First-principles data

Within r2SCAN+rVV10, an m-ZrO$_2$ (001) slab in vacuum (P21/c, 6 cation layers) (1 HCl adsorbed on each surface per 27 Å² cell) (remark: not checked against measurements) is found to have a surface formation energy (mean of both faces, relative to the crystal and free HCl at 0 K) of 0.55 J m-2, an E$_{rel}$ w.r.t. monoclinic P21/c bulk and HCl(g) at 0 K of 152.4 meV per cation and an E$_{ads}$ per HCl on the clean slab (negative if exothermic) of -2.144 eV.
Within one-shot HSE06 on r2SCAN+rVV10 orbitals and geometries, an unsupported (100) nanosheet comprising 6 cationic layers of antipolar Pbca-HfO$_2$ (Miller indices referred to a 10.0 × 5.2 × 5.0 Å cell, NH substituted for O, 2 per 26 Å² surface cell on each side) (remark: not checked against measurements) is found to have a surface formation energy (mean of both faces, relative to the crystal and free NH3 and H2O at 0 K) of 2.94 J m-2, an excess energy over the bulk monoclinic (P21/c) polymorph and free NH$_3$ and H$_2$O molecules at 0 K of 861.4 meV per cation, a parent-crystal ΔE vs. bulk monoclinic (P21/c) of 56.9 meV per cation and an energy of reaction of the bare film with NH$_3$ to release H$_2$O, per O replaced by NH (exothermic if negative) of 0.807 eV.
Within one-shot HSE06 on r2SCAN+rVV10 orbitals and geometries, an unsupported (100) nanosheet comprising 6 cationic layers of antipolar Pbca-Hf$_{0.5}$Zr$_{0.5}$O$_2$ (indexing cell 10.0 × 5.2 × 5.1 Å, alternate-plane Hf/Zr order, substitution per face: 2 × (2 F for one O) per 27 Å²) (remark: not checked against measurements) is found to have a surface formation energy (mean of both faces, relative to the crystal and free HF and H2O at 0 K) of -1.00 J m-2, an excess energy over the bulk monoclinic (P21/c) polymorph and free HF and H$_2$O molecules at 0 K of -220.0 meV per cation, a parent-crystal ΔE vs. bulk monoclinic (P21/c) of 54.8 meV per cation, a ΔE per O → 2 F exchange vs. the bare slab (HF in, H$_2$O out, negative if favorable) of -2.354 eV and a Δ(E$_{vac}$ − E$_{VBM}$) relative to the bare film (bulk VBM, mean of the two faces) of 0.13 eV.